Computed values

At the DFT (PBEsol) level, Mo13Cu3 in Amm2 shows a volume of 14.7 Å³ per atom.

According to DFT (r2SCAN), Pb4Sn3Se2Te5 in R3m has a volume of 32.2 Å³ per atom.

According to DFT (PBEsol), Al4CuSb4Te in Cm has a volume of 28.2 Å³ per atom.

According to DFT-LDA, Ni5Cr in Cmmm (remark: doubtful) has a volume of 10.1 Å³ per atom.

At the PET-OMAD-S (machine-learned potential) level, HgMgTe2 in Pmn21 (+1.5% strain applied along the [010] axis) shows a volume of 34.1 Å³ per atom.

According to DFT (PBEsol), V2La in P6/mmm (remark: not the ground state; doubtful) has a volume of 19.8 Å³ per atom.

At the PET-OMat-S (machine-learned potential) level, K4Te3Se in Pm shows a volume of 36.0 Å³ per atom.

At the PET-OMat-S (machine-learned potential) level, LiAlSiGeO6 in P2 (+0.5% biaxial strain in the (010) plane) shows a volume of 14.3 Å³ per atom.